At the DFT-PBEsol level, an Al atom occupying a Zn lattice site (Al(Zn)) (next to 3 In and 6 La) in LaZnIn (space group P31m) (site fraction 1/9) shows a density of states within about 0.4 eV of the Fermi level of 0.687 states/eV per atom. At the DFT-r2SCAN level, a Cd atom occupying a Mn lattice site (Cd(Mn)) in TiMoMn₄ (space group F4̄3m) (site fraction 1/16) shows a density of states within about 0.4 eV of the Fermi level of 1.266 states/eV per atom. At the rVV10 level, a Li atom occupying a Ga lattice site (Li(Ga)) (14-fold site) in ScCoGa₃ (space group Pm3̄m) (site fraction 1/18) shows a density of states within about 0.4 eV of the Fermi level of 0.531 states/eV per atom. At the DFT (LDA) level, neutral Ni on the Ge site (Ni(Ge)) (4-fold site) in Ca₂Ni₄CuGe₃ (space group P4̄m2) (30-atom supercell) shows a density of states within about 0.4 eV of the Fermi level of 0.650 states/eV per atom. At the DFT (LDA) level, neutral Pd on the Ni site (Pd(Ni)) in MgScPdNi (space group F4̄3m) (32-atom supercell) shows a density of states within about 0.4 eV of the Fermi level of 0.613 states/eV per atom. At the DFT-PBEsol level, FePdNi₆ (space group P6̄m2) shows a density of states within about 0.4 eV of the Fermi level of 1.216 states/eV per atom, a spin polarisation near the Fermi level of -62.87 % and a largest spin moment on one atom of 2.907 μB. According to HISS, Ga₃Al₅N₇As (space group Cm) has a density of states within about 0.4 eV of the Fermi level of 0.006 states/eV per atom. At the DFT-HSE06 level, a La atom occupying a Ba lattice site (La(Ba)) (site 2 of 2) in nine-layer rhombohedral BaRuO₃ (site fraction 1/6) shows a density of states within about 0.4 eV of the Fermi level of 0.307 states/eV per atom.